Simulation summary

Task: estimate the r²SCAN result for a substitutional magnesium impurity in hcp titanium (2.78% Mg doping).
Answer: D(E) averaged from about 0.4 eV below to about 0.4 eV above E_F 1.063 states/eV per atom

Q: What does HSE06@PBE give for Si substituting for Sn in rutile SnO2 in P42/mnm (1 in 8)?
A: The calculated maximum gap around the Fermi energy is 2.903 eV and the calculated gap between the highest occupied and lowest unoccupied levels is 2.903 eV.
Measurements on undoped SnO2 (rutile, P42/mnm) find a band gap of 3.7 eV.

Task: estimate the EAM (force field) result for the (112̄0) facet of AgAl in R3̄m (13.3 Å thick).
Answer: surface energy 1.12 J/m²

Q: What does PBEsol give for a (100)-cut slab of WGeSi (~8 Å thick, outermost Ge replaced by Sn)?
A: The D(E) averaged from about 0.2 eV below to about 0.2 eV above E_F is 0.545 states/eV per atom.